SCAN predicts that I substituting for Se (site 1 of 3) in a sheet of As2Se3 (16.7% I) (remark: doubtful) has an EA of 4.4 eV. GGA-PBE predicts that the (110) surface of SnSiGe2 in I-42d (8.3 Å film, hydrogen-capped) has an EA of 3.6 eV. LDA gives a (110) slab of coloradoite (HgTe) (11.8 Å slab) an EA of 4.2 eV. When HgTe (F-43m) is measured, the electron affinity is 5.5 eV. PBE+rVV10L predicts that a sheet of 3R-WS2 in R3m (1 layer) has an EA of 3.9 eV. GGA-PBEsol gives a (110) slab of rocksalt BaS in Fm-3m (13.7 Å slab) an EA of 2.1 eV. Measurements on BaS (cubic, Fm-3m) find an electron affinity of 0.84 eV (800 K). rVV10 predicts that the (110) surface of zinc-blende GaSb in F-43m (17.3 Å film) has an EA of 4.2 eV. When it is measured, the electron affinity is 4.06 eV (single crystal, (110) face, photoelectric threshold minus gap). r²SCAN predicts that a (110) slab of TiNiSi in F-43m (3.9 Å slab) has an EA of 4.0 eV. HSE03 gives a (11-20) slab of Ga5PAs2Sb2 in R3m (8.2 Å slab) an EA of 3.8 eV.